Computed values

When a 2D sheet of SnZrSe$_{3}$Te is calculated with PET-OMAD-S (machine-learned potential) (remark: without LO-TO splitting), the highest phonon wavenumber at q = 0 (without LO–TO splitting) is 248 cm⁻¹.
We ran rigid-ion Morse (force field) on cubic perovskite barium stannate (uniaxial strain ∥ [110]: -1.5%) (remark: without LO-TO splitting) and found that its highest phonon wavenumber at q = 0 (without LO–TO splitting) is 692 cm⁻¹. Experimentally, BaSnO3 (cubic perovskite, Pm-3m) has a highest zone-centre phonon of 723 cm⁻¹ (single crystal, LO3 mode, flux-grown, far-IR spectroscopy).
We ran MACE-MPA-0 (machine-learned potential) on SnFeLa$_{2}$S$_{6}$ [Fm-3m] (remark: without LO-TO splitting) and found that its highest phonon wavenumber at q = 0 (without LO–TO splitting) is 329 cm⁻¹.
When purple gold (AuAl$_{2}$) ([001] axis strained by +1.6%, remaining dimensions unchanged) is calculated with PBE (remark: without LO-TO splitting), the highest phonon wavenumber at q = 0 (without LO–TO splitting) is 246 cm⁻¹.